Computed values

* a-In–Ga–Zn–O with cation ratio In:Ga:Zn = 2:3:1, O atom (bonded to 1 In and 3 Ga; 3.94 Å from the defect) at interstitial H (charge -1; as H on metal; nearest metals Zn at 1.7 Å, Ga at 2.0 Å, In at 2.2 Å, In at 2.3 Å and Zn at 2.9 Å): r²SCAN (remark: not checked against measurements; a learned potential made the glass; usually not the lowest form at this charge; without the cell's charged background, about 0.2 eV higher per unit of positive charge; with the core hole its sign may differ) initial-state ΔBE(O 1s) vs. the O mean in the defect-free film 0.12 eV, ΔEB(O 1s, initial state) with respect to the same site in the defect-free cell -0.18 eV
* a-In–Ga–Zn–O with cation ratio In:Ga:Zn = 10:1:1, O atom (bonded to 3 In and 1 Zn; 3.02 Å from the defect) at an O vacancy holding one H (charge +1; as H on metal; the missing O was bonded to 3 In and 1 Zn; nearest metals In at 2.2 Å, In at 2.3 Å, Zn at 2.7 Å, In at 2.7 Å and Zn at 3.6 Å): r²SCAN (remark: not checked against measurements; a learned potential made the glass; without the cell's charged background, about 0.2 eV higher per unit of positive charge; with the core hole its sign may differ) initial-state ΔBE(O 1s) vs. the O mean in the defect-free film 0.23 eV, ΔEB(O 1s, initial state) with respect to the same site in the defect-free cell 0.19 eV
* a-In–Ga–Zn–O with cation ratio In:Ga:Zn = 1:3:6, O atom (of a hydroxyl; neighbours Ga at 1.87 Å (which has 4 O), Zn at 2.00 Å (4 O); H at 1.001 Å; 1.0 Å from the defect) at interstitial H (charge -1; as a hydroxyl; nearest metals Ga at 2.5 Å, Zn at 2.5 Å, In at 3.0 Å, In at 3.0 Å and Ga at 3.0 Å): r²SCAN (remark: not checked against measurements; a learned potential made the glass; it may ionize in a larger cell; metals trap two of the electrons, and in HSE06 such forms are almost never as stable as charge +1; without the cell's charged background, about 0.2 eV higher per unit of positive charge; with the core hole its sign may differ) initial-state ΔBE(O 1s) vs. the O mean in the defect-free film 0.30 eV, ΔEB(O 1s, initial state) with respect to the same site in the defect-free cell -0.02 eV
* amorphous InGaO_x (In/Ga = 1/2), O atom (bonded to 1 In and 2 Ga; 3.49 Å from the defect) at an O vacancy (charge 0; the missing O was bonded to 2 In and 2 Ga; nearest metals In at 1.8 Å, Ga at 2.1 Å, Ga at 2.1 Å, In at 2.6 Å and Ga at 3.3 Å): r²SCAN (remark: not checked against measurements; a learned potential made the glass; with the core hole its sign may differ) initial-state ΔBE(O 1s) vs. the O mean in the defect-free film -0.29 eV, ΔEB(O 1s, initial state) with respect to the same site in the defect-free cell -0.20 eV
* a-In–Ga–Zn–O with cation ratio In:Ga:Zn = 5:1:6, interstitial H (charge -1; with two electrons trapped on metals): r²SCAN (remark: not checked against measurements; a learned potential made the glass; without the cell's charged background, about 0.2 eV higher per unit of positive charge; with the core hole its sign may differ; most sites may ionize in a larger cell; some sites aren't minima in HSE06; most sites include a lasting rearrangement of the glass; most sites are probably less stable than at charge +1) initial-state O 1s BE shift (avg. over non-OH O within 4 Å of the defect vs. same atoms without it, avg. of 31 sites) -0.05 eV, initial-state ΔEB(O 1s) (mean for non-hydroxyl O within 4 Å of the defect, referenced to the same atoms in the defect-free cell, lowest of 31 sites) -0.18 eV, initial-state O 1s ⟨EB(with defect) − EB(without defect)⟩ over the same non-OH O atoms within 4 Å of the defect (maximum of 31 sites) 0.10 eV
* a-In–Ga–Zn–O with cation ratio In:Ga:Zn = 1:3:2, O atom (bonded to 1 In, 1 Ga and 2 Zn; 3.71 Å from the defect) at an O vacancy holding two H (charge +2; as one H on metal and a hydroxyl; the missing O was bonded to 1 Ga and 3 Zn; nearest metals Zn at 1.8 Å, Zn at 1.9 Å, Ga at 2.2 Å, Zn at 2.9 Å and Ga at 3.3 Å): r²SCAN (remark: not checked against measurements; a learned potential made the glass; without the cell's charged background, about 0.2 eV higher per unit of positive charge; with the core hole its sign may differ) initial-state ΔBE(O 1s) vs. the O mean in the defect-free film 0.34 eV, ΔEB(O 1s, initial state) with respect to the same site in the defect-free cell 0.00 eV
* a-In–Ga–Zn–O with cation ratio In:Ga:Zn = 1:4:1, O atom (neighbours Ga at 1.86 Å (which has 5 O), Zn at 1.96 Å (4 O), Ga at 1.98 Å (5 O), Ga at 2.22 Å (4 O); 2.44 Å from the defect) at interstitial H (charge -1; as H on metal; nearest metals Ga at 1.6 Å, Zn at 2.4 Å, Ga at 2.8 Å, Zn at 2.9 Å and Ga at 3.0 Å): r²SCAN (remark: not checked against measurements; a learned potential made the glass; usually not the lowest form at this charge; without the cell's charged background, about 0.2 eV higher per unit of positive charge; with the core hole its sign may differ) initial-state ΔBE(O 1s) vs. the O mean in the defect-free film 0.03 eV, ΔEB(O 1s, initial state) with respect to the same site in the defect-free cell -0.57 eV
* amorphous Ga-Zn oxide (Ga:Zn = 1:1), O atom (neighbours Ga at 1.89 Å (which has 4 O), Ga at 1.97 Å (4 O), Zn at 1.97 Å (4 O), Zn at 2.29 Å (4 O); 2.53 Å from the defect) at an O vacancy holding one H (charge +1; as H on metal; the missing O was bonded to 1 Ga and 3 Zn; nearest metals Zn at 1.7 Å, Zn at 2.0 Å, Ga at 2.1 Å, Zn at 2.9 Å and Ga at 3.4 Å): r²SCAN (remark: not checked against measurements; a learned potential made the glass; without the cell's charged background, about 0.2 eV higher per unit of positive charge; with the core hole its sign may differ) initial-state ΔBE(O 1s) vs. the O mean in the defect-free film 0.05 eV, ΔEB(O 1s, initial state) with respect to the same site in the defect-free cell 0.41 eV
* amorphous InZnO_x (In/Zn = 2/1), O atom (bonded to 4 In; 3.52 Å from the defect) at an O vacancy holding two H (charge +2; as one H on metal and a hydroxyl; the missing O was bonded to 2 In and 2 Zn; nearest metals Zn at 2.2 Å, In at 2.2 Å, Zn at 2.3 Å, In at 2.6 Å and In at 2.9 Å): r²SCAN (remark: not checked against measurements; a learned potential made the glass; includes a lasting rearrangement of the glass; without the cell's charged background, about 0.2 eV higher per unit of positive charge; with the core hole its sign may differ) initial-state ΔBE(O 1s) vs. the O mean in the defect-free film -0.28 eV, ΔEB(O 1s, initial state) with respect to the same site in the defect-free cell -0.08 eV
* amorphous InZnO_x (In/Zn = 5/1), O atom (bonded to 4 In; 3.23 Å from the defect) at an O vacancy holding one H (charge -1; as H on metal; the missing O was bonded to 3 In; nearest metals In at 1.9 Å, In at 2.0 Å, In at 3.4 Å, In at 3.5 Å and Zn at 3.5 Å): r²SCAN (remark: not checked against measurements; a learned potential made the glass; it may ionize in a larger cell; metals trap two of the electrons, and in HSE06 such forms are almost never as stable as charge +1; without the cell's charged background, about 0.2 eV higher per unit of positive charge; with the core hole its sign may differ) initial-state ΔBE(O 1s) vs. the O mean in the defect-free film 0.13 eV, ΔEB(O 1s, initial state) with respect to the same site in the defect-free cell -0.08 eV
* amorphous InZnO_x (In/Zn = 1/3), O atom (bonded to 1 In and 3 Zn; 3.16 Å from the defect) at an O vacancy holding one H (charge +1; as H on metal; the missing O was bonded to 2 In and 2 Zn; nearest metals Zn at 1.9 Å, Zn at 2.2 Å, In at 2.4 Å, In at 2.4 Å and Zn at 3.1 Å): r²SCAN (remark: not checked against measurements; a learned potential made the glass; without the cell's charged background, about 0.2 eV higher per unit of positive charge; with the core hole its sign may differ) initial-state ΔBE(O 1s) vs. the O mean in the defect-free film 0.36 eV, ΔEB(O 1s, initial state) with respect to the same site in the defect-free cell 0.19 eV
* amorphous InZnO_x (In/Zn = 1/2), O atom (bonded to 1 In and 3 Zn; 3.32 Å from the defect) at an O vacancy holding one H (charge -1; as H on metal; the missing O was bonded to 2 In and 2 Zn; nearest metals Zn at 1.9 Å, In at 1.9 Å, Zn at 2.4 Å, In at 2.6 Å and Zn at 3.0 Å): r²SCAN (remark: not checked against measurements; a learned potential made the glass; it may ionize in a larger cell; metals trap two of the electrons, and in HSE06 such forms are almost never as stable as charge +1; without the cell's charged background, about 0.2 eV higher per unit of positive charge; with the core hole its sign may differ) initial-state ΔBE(O 1s) vs. the O mean in the defect-free film 0.10 eV, ΔEB(O 1s, initial state) with respect to the same site in the defect-free cell 0.05 eV
* amorphous InGaO_x (In/Ga = 1/5), O atom (bonded to 1 In and 2 Ga; 3.99 Å from the defect) at an O vacancy (charge +2; the missing O was bonded to 3 Ga; nearest metals Ga at 1.8 Å, Ga at 1.9 Å, Ga at 3.3 Å, Ga at 3.5 Å and Ga at 3.6 Å): r²SCAN (remark: not checked against measurements; a learned potential made the glass; includes a lasting rearrangement of the glass; without the cell's charged background, about 0.2 eV higher per unit of positive charge; with the core hole its sign may differ) initial-state ΔBE(O 1s) vs. the O mean in the defect-free film 0.19 eV, ΔEB(O 1s, initial state) with respect to the same site in the defect-free cell -0.01 eV
* amorphous GaZnO_x (Ga/Zn = 2/1), O atom (bonded to 3 Ga; 3.99 Å from the defect) at interstitial H (charge -1; as a hydroxyl; nearest metals Ga at 2.2 Å, Ga at 2.2 Å, Zn at 2.4 Å, Ga at 2.9 Å and Ga at 3.1 Å): r²SCAN (remark: not checked against measurements; a learned potential made the glass; metals trap two of the electrons; without the cell's charged background, about 0.2 eV higher per unit of positive charge; with the core hole its sign may differ) initial-state ΔBE(O 1s) vs. the O mean in the defect-free film 0.95 eV, ΔEB(O 1s, initial state) with respect to the same site in the defect-free cell 0.73 eV
* a-In–Ga–Zn–O with cation ratio In:Ga:Zn = 1:1:4, O atom (bonded to 1 Ga and 2 Zn; 2.89 Å from the defect) at an O vacancy holding two H (charge +2; as one H on metal and a hydroxyl; the missing O was bonded to 1 In, 1 Ga and 2 Zn; nearest metals Ga at 1.9 Å, Zn at 2.0 Å, In at 2.6 Å, Ga at 3.3 Å and Zn at 3.5 Å): r²SCAN (remark: not checked against measurements; a learned potential made the glass; the structure isn't a minimum in HSE06; without the cell's charged background, about 0.2 eV higher per unit of positive charge; with the core hole its sign may differ) initial-state ΔBE(O 1s) vs. the O mean in the defect-free film 0.09 eV, ΔEB(O 1s, initial state) with respect to the same site in the defect-free cell 0.04 eV
* amorphous Ga-Zn oxide (Ga:Zn = 5:1), O atom (bonded to 2 Ga and 1 Zn; 2.28 Å from the defect) at an O vacancy with one H 2.0 Å away (charge -1; as H on metal; the missing O was bonded to 3 Ga; the metals nearest to the vacant site are Ga at 1.2 Å, Ga at 1.5 Å, Ga at 2.9 Å, Ga at 3.3 Å and Ga at 3.5 Å): r²SCAN (remark: not checked against measurements; a learned potential made the glass; metals trap two of the electrons; includes a lasting rearrangement of the glass; without the cell's charged background, about 0.2 eV higher per unit of positive charge; with the core hole its sign may differ) initial-state ΔBE(O 1s) vs. the O mean in the defect-free film -0.15 eV, ΔEB(O 1s, initial state) with respect to the same site in the defect-free cell 0.15 eV
* a-In–Ga–Zn–O with cation ratio In:Ga:Zn = 2:1:1, O atom (bonded to 3 In; to 4 In without the defect; 2.80 Å from the defect) at an O vacancy (charge +2; the missing O was bonded to 2 In and 1 Ga; nearest metals In at 2.0 Å, In at 2.3 Å, Ga at 2.5 Å, In at 3.1 Å and In at 3.4 Å): r²SCAN (remark: not checked against measurements; a learned potential made the glass; includes a lasting rearrangement of the glass; without the cell's charged background, about 0.2 eV higher per unit of positive charge; with the core hole its sign may differ) initial-state ΔBE(O 1s) vs. the O mean in the defect-free film 0.05 eV, ΔEB(O 1s, initial state) with respect to the same site in the defect-free cell 0.06 eV
* amorphous In-Ga oxide (In:Ga = 1:1), O atom (bonded to 1 In and 2 Ga; 3.61 Å from the defect) at interstitial H (charge -1; as a hydroxyl; nearest metals Ga at 2.3 Å, Ga at 2.6 Å, In at 2.6 Å, Ga at 2.6 Å and In at 2.7 Å): r²SCAN (remark: not checked against measurements; a learned potential made the glass; metals trap two of the electrons, and in HSE06 such forms are almost never as stable as charge +1; includes a lasting rearrangement of the glass; without the cell's charged background, about 0.2 eV higher per unit of positive charge; with the core hole its sign may differ) initial-state ΔBE(O 1s) vs. the O mean in the defect-free film 0.10 eV, ΔEB(O 1s, initial state) with respect to the same site in the defect-free cell 0.59 eV
* amorphous InGaO_x (In/Ga = 2/1), O atom (neighbours Ga at 1.82 Å (which has 4 O), Ga at 1.93 Å (5 O), In at 2.09 Å (6 O); 2.7 Å from the defect) at an O vacancy holding one H (charge -1; as H on metal; the missing O was bonded to 1 In and 2 Ga; nearest metals Ga at 1.7 Å, Ga at 1.9 Å, In at 1.9 Å, In at 3.2 Å and In at 3.3 Å): r²SCAN (remark: not checked against measurements; a learned potential made the glass; it may ionize in a larger cell; metals trap two of the electrons, and in HSE06 such forms are almost never as stable as charge +1; without the cell's charged background, about 0.2 eV higher per unit of positive charge; with the core hole its sign may differ) initial-state ΔBE(O 1s) vs. the O mean in the defect-free film -0.23 eV, ΔEB(O 1s, initial state) with respect to the same site in the defect-free cell -0.50 eV
* a-In–Ga–Zn–O with cation ratio In:Ga:Zn = 2:1:2, O atom (bonded to 1 In and 2 Zn; 2.83 Å from the defect) at an O vacancy holding one H (charge -1; as H on metal; the missing O was bonded to 2 In and 1 Ga; nearest metals Ga at 1.6 Å, In at 1.6 Å, In at 2.8 Å, Ga at 3.2 Å and Zn at 3.5 Å): r²SCAN (remark: not checked against measurements; a learned potential made the glass; it may ionize in a larger cell; metals trap two of the electrons, and in HSE06 such forms are almost never as stable as charge +1; without the cell's charged background, about 0.2 eV higher per unit of positive charge; with the core hole its sign may differ) initial-state ΔBE(O 1s) vs. the O mean in the defect-free film -0.81 eV, ΔEB(O 1s, initial state) with respect to the same site in the defect-free cell -0.04 eV
* a-In–Ga–Zn–O with cation ratio In:Ga:Zn = 1:1:2, O atom (bonded to 3 In and 1 Zn; 3.89 Å from the defect) at an O vacancy holding one H (charge -1; as H on metal; the missing O was bonded to 1 In, 1 Ga and 1 Zn; nearest metals Ga at 1.7 Å, In at 2.2 Å, Zn at 2.4 Å, Zn at 3.1 Å and Zn at 3.2 Å): r²SCAN (remark: not checked against measurements; a learned potential made the glass; it may ionize in a larger cell; metals trap two of the electrons, and in HSE06 such forms are almost never as stable as charge +1; without the cell's charged background, about 0.2 eV higher per unit of positive charge; with the core hole its sign may differ) initial-state ΔBE(O 1s) vs. the O mean in the defect-free film -0.35 eV, ΔEB(O 1s, initial state) with respect to the same site in the defect-free cell -0.15 eV
* a-In–Ga–Zn–O with cation ratio In:Ga:Zn = 4:1:1, O atom (bonded to 4 In; 2.88 Å from the defect) at an O vacancy holding one H (charge -1; as H on metal; the missing O was bonded to 3 In; nearest metals In at 2.0 Å, In at 2.1 Å, In at 2.3 Å, In at 3.1 Å and In at 3.3 Å): r²SCAN (remark: not checked against measurements; a learned potential made the glass; metals trap two of the electrons, and in HSE06 such forms are almost never as stable as charge +1; includes a lasting rearrangement of the glass; without the cell's charged background, about 0.2 eV higher per unit of positive charge; with the core hole its sign may differ) initial-state ΔBE(O 1s) vs. the O mean in the defect-free film 0.21 eV, ΔEB(O 1s, initial state) with respect to the same site in the defect-free cell 0.16 eV
* amorphous InGaO_x (In/Ga = 3/1), O atom (bonded to 4 In; 3.55 Å from the defect) at interstitial H (charge -1; as H on metal; nearest metals Ga at 1.6 Å, In at 2.3 Å, In at 3.0 Å, Ga at 3.4 Å and In at 3.5 Å): r²SCAN (remark: not checked against measurements; a learned potential made the glass; usually not the lowest form at this charge; includes a lasting rearrangement of the glass; without the cell's charged background, about 0.2 eV higher per unit of positive charge; with the core hole its sign may differ) initial-state ΔBE(O 1s) vs. the O mean in the defect-free film 0.10 eV, ΔEB(O 1s, initial state) with respect to the same site in the defect-free cell -0.14 eV
* amorphous InZnO_x (In/Zn = 1/5), O atom (bonded to 4 Zn; 2.94 Å from the defect) at an O vacancy holding one H (charge +1; as H on metal; the missing O was bonded to 4 Zn; nearest metals Zn at 1.9 Å, Zn at 2.0 Å, Zn at 2.2 Å, Zn at 2.3 Å and Zn at 2.7 Å): r²SCAN (remark: not checked against measurements; a learned potential made the glass; without the cell's charged background, about 0.2 eV higher per unit of positive charge; with the core hole its sign may differ) initial-state ΔBE(O 1s) vs. the O mean in the defect-free film 0.16 eV, ΔEB(O 1s, initial state) with respect to the same site in the defect-free cell 0.19 eV